Computed values

1. monoclinic zirconium dioxide (P2_1/c), Ta on the Zr site neighboring N on the O site, charge -1, spin 1/2, on the O site with 4 Zr at a mean 2.21 Å, about C1 symmetry, nucleus: Zr with 7 O at 2.05 to 2.29 Å, 3.48 Å from the atom with the most spin: DD-PBE0 on HSE06 geometries (remark: hardly checked against measurements for such a metal; the isotropic part is numerically unsure by about 3 MHz; the isotropic part lacks core polarization) isotropic ⁹¹Zr hyperfine coupling a -8.98 MHz